Calculated properties

When an N atom (bonded to 2 C) of gaseous N-methylmethanimine (MeNCH2) (free gas-phase molecule) is calculated with CCSD(T) with a fixed core hole on r2SCAN+rVV10 geometries, the ΔBE(N 1s) vs. gas-phase NH3 (reference N bonded to 3 H) is -0.28 eV.